{"formula": "r-BN", "sg": "R3m", "case": "sheet, 3 layers", "xc": "HSE", "remark": "doubtful", "CBM depth below vacuum [eV]": 0.87, "expt.": "BN (cubic, F-43m): electron affinity -0.3 eV"}
{"formula": "Cu2O", "sg": "Pn-3m", "xc": "GGA-PBE", "computed widest band gap in the vicinity of the Fermi level [eV]": 0.558, "computed energy gap between occupied and unoccupied states [eV]": 0.558, "expt.": "band gap 2.0 eV (bulk)"}
{"formula": "Nb3C2I", "sg": "P-3m1, #164", "case": "neutral interstitial B (B_i), relative to the pure elements, supercell of 24 atoms", "xc": "GGA-PBE", "remark": "doubtful: it includes the strain energy of another functional's geometry", "formation energy E_f [eV]": 2.25}
{"formula": "MnNi2", "sg": "I4/mmm", "case": "(110) surface, 5.6 Å film", "xc": "GGA-PBE", "net spin moment [μB/atom]": 1.66}
{"formula": "PtGe4", "sg": "P4/nbm, #125", "xc": "r²SCAN", "remark": "doubtful: it includes the strain energy of another functional's geometry", "E_f [eV per atom]": 0.01}
{"formula": "Si-III", "case": "substitutional As atom (As_Si), on 1 of 32 sublattice sites", "xc": "MS2", "remark": "doubtful: it includes the strain energy of another functional's geometry", "substitutional energy [eV]": 0.39}
{"formula": "ThCr2Si2-type BaRh2As2 (101)", "case": "t_film = 3.8 Å", "xc": "rev-vdW-DF2", "D(E) averaged from about 0.2 eV below to about 0.2 eV above EF [states/eV per atom]": 1.207}
{"formula": "WMo2Si6 (001)", "sg": "C222, #21", "case": "t_film = 13.2 Å", "xc": "optB88-vdW", "remark": "doubtful: it includes the strain energy of another functional's geometry", "specific surface energy [J m⁻²]": 2.04}
{"formula": "In2AlP2As (11-20)", "sg": "P3m1, #156", "case": "t_film = 8.3 Å", "xc": "GGA-PBE", "VBM depth below vacuum [eV]": 5.31}
{"formula": "TaMoSe4", "sg": "P-6m2", "case": "under -0.75% of biaxial strain in the (0001) plane", "xc": "PBE+D3(BJ)", "lattice parameter a [angstrom]": 3.328, "unit cell dimension c [angstrom]": 12.69}
{"formula": "α-quartz GeO2 (0001)", "case": "t_film = 7.7 Å", "xc": "PBE0@PBE", "computed Eg^dir [eV]": 5.149, "expt.": "bulk GeO2 (hexagonal, quartz type, P3121): band gap 6.6 eV"}
{"formula": "TiRuGe2O8", "sg": "Imm2, #44", "xc": "GGA-PBE", "ρ [g cm⁻³]": 5.663, "average nearest-neighbor distance ⟨dNN⟩ [angstrom]": 1.921, "lattice parameter a [angstrom]": 6.405, "b lattice parameter [angstrom]": 6.420, "unit cell dimension c [angstrom]": 6.021, "mean Ru–neighbor distance (6 nearest neighbors) [angstrom]": 1.987}
{"formula": "ZrNb2CN2", "sg": "I4/mmm", "case": "(001) surface, 20.0 Å film", "xc": "MACE-MPA-0 (machine-learned potential)", "specific surface energy [J m⁻²]": 0.85}
{"formula": "SiSSe", "sg": "P3m1", "case": "sheet, 1 layer", "xc": "PBEsol+D3(BJ)", "CBM effective mass [m_0]": 0.24}
{"formula": "Sc6MgCdC2", "sg": "Fm-3m, #225", "case": "In replacing Mg (In_Mg), on 1 of 4 sublattice sites", "xc": "PET-OMAD-S (machine-learned potential)", "substitutional energy [eV]": -1.80}
{"formula": "Cd3ZnSeTe3", "sg": "R3m, #160", "case": "Cu replacing Cd (Cu_Cd) (site 3 of 3), on 1 of 12 sublattice sites", "xc": "GGA-PBE", "remark": "doubtful: the moment doesn't fit the electron count, so bands are partly filled on this k-mesh", "total spin moment per cell [μ_B]": 0.554, "maximum spin magnetic moment on a single atom [μ_B]": 0.102}
{"formula": "Nb2WMo (010)", "sg": "Cmmm, #65", "case": "t_film = 6.8 Å", "xc": "LDA", "D(E) averaged from about 0.2 eV below to about 0.2 eV above EF [states/eV per atom]": 1.087}
{"formula": "CsInI2 (10-10)", "sg": "P-3m1, #164", "case": "t_film = 9.0 Å", "xc": "GGA-PBE", "average nearest-neighbor distance ⟨dNN⟩ [angstrom]": 3.422, "film thickness measured between the outermost atomic centers [angstrom]": 6.697, "minimum interatomic distance [angstrom]": 3.248}
{"formula": "Pb2ZnO3", "sg": "P4mm, #99", "case": "Tl replacing Pb (Tl_Pb) (site 1 of 4), 12.5% Tl doping", "xc": "rSCAN", "computed energy gap between occupied and unoccupied states [eV]": 0.000}
{"formula": "HfNI", "case": "free-standing 2D crystal", "xc": "GGA-PBE", "computed widest band gap in the vicinity of the Fermi level [eV]": 1.037, "computed energy gap between occupied and unoccupied states [eV]": 1.037}
{"formula": "Zr4Co4BiSb3", "sg": "P-43m", "xc": "PET-OMat-S (machine-learned potential)", "Voigt–Reuss–Hill shear modulus [GPa]": 77.81, "E_Hill [GPa]": 191.0, "highest zone-center phonon frequency of the computed cell [cm⁻¹]": 247.2, "mixing energy relative to ZrCoBi and ZrCoSb in the F-43m structure [meV/atom]": 3.977, "Poisson's ratio (Voigt–Reuss–Hill average)": 0.227, "longitudinal sound speed in the polycrystalline material [km/s]": 5.100}
{"formula": "GeSb2Te4", "sg": "R3m", "case": "sheet, 1 layer", "xc": "rVV10", "remark": "doubtful", "CBM depth below vacuum [eV]": 4.44}
{"formula": "InGa2Al2As5", "sg": "Cm, #8", "case": "Mg replacing Ga (Mg_Ga) (site 1 of 2), on 1 of 6 sublattice sites", "xc": "LDA", "computed energy gap between occupied and unoccupied states [eV]": 0.000}
{"formula": "Pt3Se4S2", "sg": "R3, #146", "case": "free-standing 2D crystal, 1 ML", "xc": "PBE+D3(BJ)", "computed electronic band gap [eV]": 1.49}
{"formula": "FeNiB2 (010)", "sg": "Pmn21, #31", "case": "t_film = 10.2 Å", "xc": "GGA-PBEsol", "remark": "doubtful", "WF [eV]": 4.51}
{"formula": "layered perovskite LiLaTiO4 (100)", "case": "t_film = 9.4 Å", "xc": "HSE06+D3(BJ)-ATM", "computed Eg^dir [eV]": 3.886}
{"formula": "Au2Cu (0001)", "sg": "P-3m1, #164", "case": "t_film = 20.1 Å", "xc": "WC", "remark": "doubtful: it includes the strain energy of another functional's geometry", "specific surface energy [J m⁻²]": 0.83}
{"formula": "ZrTiSi4 (001)", "sg": "C2/m, #12", "case": "t_film = 14.4 Å", "xc": "GGA-PBEsol", "specific surface energy [J m⁻²]": 1.68}
{"formula": "L10 FeNi", "sg": "P4/mmm", "case": "(110) surface, 3.5 Å film", "xc": "GGA-PBEsol", "WF [eV]": 4.71}
{"formula": "NiAs-type AlP", "sg": "P63/mmc", "case": "Te substituting for P, under -0.5% of biaxial strain in the (0001) plane, 1 in 36", "xc": "r²SCAN", "remark": "doubtful", "D(E) averaged from about 0.4 eV below to about 0.4 eV above EF [states/eV per atom]": 0.110}
{"formula": "CdCoTe2", "sg": "R3m, #160", "xc": "LDA", "remark": "not the ground state", "net spin moment [μB/atom]": 0.48}
{"formula": "Cu", "sg": "Fm-3m, #225", "case": "neutral vacancy (V_Cu), relative to the pure elements, supercell of 27 atoms", "xc": "GFN1-xTB (tight binding)", "formation energy E_f [eV]": 0.28, "expt.": "Cu (fcc, Fm-3m): vacancy formation energy 1.3 eV (labelled unrelaxed)"}